Calculated properties

Crystal	System	Functional	Remark	ΔE_seg,FS from interstitial bulk W, minimum-energy site on either fracture surface, negative if bound [eV]
H impurity at the Sigma 3 (111) symmetric tilt boundary about [11̄0] in bcc W	A = 0.70 nm² per solute	r²SCAN	not checked against measurements	-1.69